Ga₄As₃P [P4̄3m] by DFT-PBE => enthalpy of formation -0.36 eV/atom
NbSe₂, two-dimensional structure, biaxially strained in plane by +2.4% by DFT-r2SCAN => lowest optical-branch frequency at the BZ center (negative for an imaginary mode) 122.3 cm⁻¹
GeAsSe, two-dimensional structure, biaxially strained in plane by +1% by DFT (LDA) => ionization energy 5.87 eV
In₂Ag₉Au [Cmmm] by DFT-PBE => enthalpy of formation -0.04 eV/atom